DFT results

tetragonal AgF₆Mg₂Rb (P4/mmm, #123)
functional: r²SCAN
formation energy from the elements: -3.15 eV atom⁻¹

monoclinic C₁₉H₁₃BrO₂ (P2₁, #4)
functional: r2SCAN+rVV10
formation energy from the elements: -0.09 eV atom⁻¹

orthorhombic CuIn₂Sc (Cmcm, #63)
functional: r²SCAN
formation energy from the elements: -0.33 eV atom⁻¹

Li4Ir2GaSi (P-4m2)
functional: r²SCAN
formation energy from the elements: -0.51 eV atom⁻¹

rhombohedral Hf₂Rh₄ScZn (R3̄m, #166)
functional: r²SCAN
formation energy from the elements: -0.94 eV atom⁻¹

orthorhombic Ba₂CaF₆ (Immm, #71)
functional: r²SCAN
formation energy from the elements: -4.16 eV atom⁻¹

Er2CrS4 (Pca21)
functional: r²SCAN
formation energy from the elements: -1.95 eV atom⁻¹

cubic Bi₁₂O₂₀Sb (I23, #197)
functional: r²SCAN
formation energy from the elements: -1.27 eV atom⁻¹

rhombohedral Cs₂LaNp₃O₁₂ (R3̄m, #166)
functional: r²SCAN
formation energy from the elements: -2.94 eV atom⁻¹

triclinic C₁₃H₉AuCl₃N (P1̄, #2)
functional: r2SCAN+rVV10
formation energy from the elements: -0.08 eV atom⁻¹

orthorhombic AlIn₂Sn₃Y₂ (Pmmm, #47)
functional: r²SCAN
formation energy from the elements: -0.43 eV atom⁻¹

orthorhombic CaInZn₂ (Pmma, #51)
functional: r²SCAN
formation energy from the elements: -0.36 eV atom⁻¹

Ba3Rh2WO9 (P63/mmc)
functional: r²SCAN
formation energy from the elements: -2.35 eV atom⁻¹

monoclinic (H₃O)Br·3H₂O (P2₁, #4)
functional: r2SCAN+rVV10
formation energy from the elements: -1.00 eV atom⁻¹

tetragonal Ca₂PdZn (P4/mmm, #123)
functional: r²SCAN
formation energy from the elements: -0.42 eV atom⁻¹

tetragonal Ba₂Bi₂OSr₂ (I4/mmm, #139)
functional: r2SCAN+rVV10
formation energy from the elements: -1.78 eV atom⁻¹

InSnS2Br (P21/m)
functional: r2SCAN+rVV10
formation energy from the elements: -0.69 eV atom⁻¹

V2Fe3Ni3 (Pmmm)
functional: r²SCAN
formation energy from the elements: -0.12 eV atom⁻¹

Ba4SiI4 (C2/m)
functional: r2SCAN+rVV10
formation energy from the elements: -1.58 eV atom⁻¹

tetragonal Ge₄La₂Ni₃Pt (P4̄m2, #115)
functional: r²SCAN
formation energy from the elements: -0.78 eV atom⁻¹

trigonal AtBiMgO₆ (P312, #149)
functional: r²SCAN
formation energy from the elements: -1.11 eV atom⁻¹

orthorhombic Au₅HfPd₆ (Cmmm, #65)
functional: r²SCAN
formation energy from the elements: -0.39 eV atom⁻¹

Ag3HfBr2F6 (C2/m)
functional: r²SCAN
formation energy from the elements: -2.15 eV atom⁻¹

rhombohedral In₁₁K₈ (R3̄c, #167)
functional: r²SCAN
formation energy from the elements: -0.27 eV atom⁻¹